Computed values

Task: estimate the PBEsol on r2SCAN+rVV10 geometries result for a Wulff-shaped particle of cubic (Fm-3m) HfO2 (bare, from bulk and surface energies alone) (remark: the same calculation in r2SCAN+rVV10 missed its lab check; rests on films that keep their phase only while their symmetry is held; rough under about 2 nm).
Answer: equivalent sphere diameter below which it is more stable than the monoclinic (P21/c) phase (at that phase's density) 1.9 nm

Q: What does r2SCAN+rVV10 give for a Wulff-shaped particle of cubic (Fm-3m) ZrO2 (bare, from bulk and surface energies alone) (remark: this method missed its lab check; rests on films that keep their phase only while their symmetry is held)?
A: The equivalent sphere diameter below which it is more stable than the monoclinic (P21/c) phase (at that phase's density) is 2.2 nm.